DFT results

Ni2RuSi6 (space group #164); PET-OMat-S (machine-learned potential); V/N 14.0 A^3/atom
Pd5Ti (space group #216); GGA-PBE; calculated density 9.944 g/cm3; mean distance to the closest neighbouring atom 2.724 Å; lattice parameter a 7.290 Å; mean distance d_avg of the 16 nearest atoms from the Ti site 3.056 Å
21R-SiC, ε_[0001] = +0.5%, uniaxial; GGA-PBEsol; lattice parameter a 3.079 Å; c 53.16 Å; calculated density 3.203 g/cm3; mean distance to the closest neighbouring atom 1.888 Å; shortest center-to-vertex distance in the Si coordination polyhedron 1.887 Å; longest Si–X distance (X = first-shell neighbor) 1.901 Å; vs measured: unstrained SiC (21R, R3m): a = 3.08, c = 52.89 Å; unstrained SiC (α (hexagonal), P63mc): density 3.21 g/cm³
PtZrS4 (space group #10), ε_[010] = -1%, uniaxial; PBE+D3(BJ); longest S–X distance (X = first-shell neighbor) 2.550 Å; mean transverse normal strain 0.307 %
Ni3CoB2 (space group #42), under uniaxial strain of +2% in the [001] direction, other dimensions fixed; GGA-PBEsol; net spin moment 0.12 μB/atom
VTa5C4 (space group #164); LAK (remark: doubtful: it includes the strain energy of another functional's geometry); enthalpy of formation -0.32 eV per atom
CoCl2, sheet, +1% uniaxial strain in its plane, at right angles to a shortest lattice vector; HSEsol; conduction band minimum below the vacuum level 4.19 eV
Ti4CN3 (space group #65), +1% (100) biaxial strain; GGA-PBEsol; computed band gap 0.00 eV
HfTi2PbO6 (space group #123); PBE+rVV10L; density of states N(E) averaged over approximately EF ± 0.2 eV 0.662 states/eV per atom; near-EF spin polarization 19.29 %; largest single-site spin moment (m_max) 0.222 μ_B
AlB3Sb4 (space group #12); rVV10; computed band gap 0.00 eV
LiCH3O3 (space group #33), -1% (001) biaxial strain; optB88-vdW; conduction-band effective mass 2.87 mₑ
SbTaAs2I2 (space group #187); rev-vdW-DF2 (remark: doubtful: it includes the strain energy of another functional's geometry); enthalpy of formation -0.10 eV per atom
HfSiC2 (space group #156); GGA-PBE; conduction-band effective mass 0.77 mₑ
Sn2GeSiO8 (space group #82); HSE06@PBE; computed direct band gap 2.982 eV
InPO3 (space group R3m); r²SCAN (remark: doubtful: it includes the strain energy of another functional's geometry); enthalpy of formation -1.76 eV per atom
C5Si (space group P3m1), +1.5% biaxial strain in the (0001) plane; GGA-PBE; harmonic mean of the directional hole effective masses 0.521 mₑ
AlFeLa2O6 (space group #148), +0.75% (0001) biaxial strain; GGA-PBE (remark: not the ground state); net spin moment 0.50 μB/atom
TiO2 (space group #136), using the SnO2 cell parameters; GGA-PBEsol; mean distance to the closest neighbouring atom 2.054 Å; mean distance d_avg of the 6 nearest atoms from the Ti site 2.067 Å
SnZnIn2O4 (space group #164); GGA-PBEsol; calculated density 6.248 g/cm3; mean distance to the closest neighbouring atom 2.064 Å; lattice parameter a 3.158 Å; c 14.71 Å; mean distance d_avg of the 2 nearest atoms from the In site 2.595 Å
Ru2CaSrO6 (space group #44); GGA-PBEsol; enthalpy of formation -1.89 eV per atom
W5Ge3Si7 (space group #42), ε_[100] = +2%, uniaxial; GGA-PBE; V/N 14.4 A^3/atom
HfTiMg2O6 (space group #146); SevenNet-l3i5+D3(BJ) (machine-learned potential) (remark: without LO-TO splitting); maximum zone-center phonon frequency (no LO-TO splitting) 680 1/cm
W3MoSe8 (space group P-6m2), +2% uniaxial strain along [11-20]; HSE06@PBE; computed direct band gap 1.815 eV
PtHfSi (space group #216), using the TiPtSi cell parameters; GGA-PBE; mean distance to the closest neighbouring atom 2.553 Å; mean distance d_avg of the 4 nearest atoms from the Hf site 2.553 Å
MoW3Te8 (space group #187), ε_[11-20] = -1.2%, uniaxial; HSE06@PBE; computed direct band gap 1.483 eV
SiGe7 (space group #215), (111) in-plane biaxial strain of +1.6%, no out-of-plane cell relaxation; LDA; lowest optical-branch frequency at the BZ center (negative for an imaginary mode) 80.99 1/cm
SiSn (space group #156); GGA-PBEsol; enthalpy of formation 0.12 eV per atom
MnLi2F6 (space group #113); GGA-PBEsol; net spin moment 0.33 μB/atom
HfZrO4 (space group #115); GGA-PBE (remark: doubtful: it includes the strain energy of another functional's geometry); enthalpy of formation -3.48 eV per atom
NbScCa2O6 (space group #123); BLYP; harmonic mean of the directional hole effective masses 1.504 mₑ
LiSb2 (space group #63); PET-MAD-S 1.6 (machine-learned potential); lowest optical-branch frequency at the BZ center (negative for an imaginary mode) -39.11 1/cm
CsSb4F13 (space group #82); GGA-PBEsol; lowest optical-branch frequency at the BZ center (negative for an imaginary mode) 43.64 1/cm; mean clamped-ion dielectric constant 2.776; mean long-wavelength refractive index 1.666; refractive index difference ne − no 0.006